DFT results

Calculations on an isolated sheet of CdI2-type PtO<sub>2</sub> (1 ML) with PET-MAD-S 1.6+D3(BJ) (machine-learned potential) yield a cleavage energy E<sub>cl</sub> of 0.47 J m-2. Calculations on a sheet of SnSSe (Cm) (2 layers) with PET-MAD-S 1.6+D3(BJ) (machine-learned potential) yield a cleavage energy E<sub>cl</sub> of 0.30 J m-2. Calculations on a sheet of WMoO6 (Pm) (1 layer) with rVV10 yield a cleavage energy E<sub>cl</sub> of 0.45 J m-2. Calculations on a sheet of 2H-NbS2 (P63/mmc) (1 layer) with optB88-vdW yield a cleavage energy E<sub>cl</sub> of 0.46 J m-2. With PET-OMAD-S+D3(BJ) (machine-learned potential), we obtain for an isolated sheet of 2H-WSSe (1 ML) a cleavage energy E<sub>cl</sub> of 0.94 J m-2. With PET-MAD-S 1.6+D3(BJ) (machine-learned potential), we obtain for an isolated sheet of ε-InSe (thickness of 2 layers) a cleavage energy E<sub>cl</sub> of 0.29 J m-2. With PET-OMAD-S+D3(BJ) (machine-learned potential), we obtain for a sheet of In4Se3S (Cm) (2 layers) a cleavage energy E<sub>cl</sub> of 0.51 J m-2. Calculations on an isolated sheet of Sb<sub>2</sub>Te<sub>3</sub> (R-3m, rhombohedral) (1 ML) with PBE+D3(BJ) yield a cleavage energy E<sub>cl</sub> of 0.48 J m-2. With PET-MAD-S 1.6+D3(BJ) (machine-learned potential), we obtain for an isolated sheet of W<sub>3</sub>S<sub>5</sub>Te (Cm, monoclinic) (1 ML) a cleavage energy E<sub>cl</sub> of 0.45 J m-2. Calculations on an isolated sheet of ordered In<sub>0.5</sub>Ga<sub>0.5</sub>Se<sub>0.5</sub>Te<sub>0.5</sub> (R3m, rhombohedral) (1 ML) with PET-OMat-S+D3(BJ) (machine-learned potential) yield a cleavage energy E<sub>cl</sub> of 0.32 J m-2. With rev-vdW-DF2, we obtain for an isolated sheet of NbWS<sub>4</sub> (Cm, monoclinic) (1 ML) a cleavage energy E<sub>cl</sub> of 0.42 J m-2. Calculations on an isolated sheet of 1T'-MoTe<sub>2</sub> (thickness of 2 layers) with LDA yield a cleavage energy E<sub>cl</sub> of 0.25 J m-2. With rev-vdW-DF2, we obtain for an isolated sheet of MoPI (P6<sub>3</sub>mc, hexagonal) (thickness of 2 layers) a cleavage energy E<sub>cl</sub> of 1.01 J m-2. With PBE+D3(BJ), we obtain for a sheet of rhombohedral Sb2SSeTe (R3m) (1 ML) a cleavage energy E<sub>cl</sub> of 0.46 J m-2. With MACE-MPA-0+D3(BJ) (machine-learned potential), we obtain for a sheet of monoclinic PbCdI4 (P2/m) (2 monolayers) a cleavage energy E<sub>cl</sub> of 0.21 J m-2. With PBEsol+D3, we obtain for a sheet of InGaS2 (R3m) (3 layers) a cleavage energy E<sub>cl</sub> of 0.33 J m-2. Calculations on a sheet of Hf3S5Se (Cm) (1 layer) with PBE+D3(BJ) yield a cleavage energy E<sub>cl</sub> of 0.39 J m-2. Calculations on a sheet of Sb4Se3Te3 (Pm) (2 layers) with PBE+D3(BJ) yield a cleavage energy E<sub>cl</sub> of 0.55 J m-2. With PBE+D3(BJ), we obtain for an isolated sheet of Bi<sub>3</sub>Se<sub>4</sub> (R-3m, rhombohedral) (thickness of 2 layers) (remark: doubtful) a cleavage energy E<sub>cl</sub> of 0.39 J m-2. With PBE+D3(BJ), we obtain for a sheet of WS2 (Pmn21) (2 layers) a cleavage energy E<sub>cl</sub> of 0.57 J m-2. Calculations on a sheet of PbSe (Cmcm) (4 layers) with optB88-vdW yield a cleavage energy E<sub>cl</sub> of 0.46 J m-2. With PBE+D3(BJ), we obtain for an isolated sheet of ZrPtSe<sub>4</sub> (P2/m, monoclinic) (thickness of 2 layers) (remark: doubtful: the cells may differ in a second way, such as a distortion that only some of them made, so their differences needn't come from the stated change) a cleavage energy E<sub>cl</sub> of 0.18 J m-2.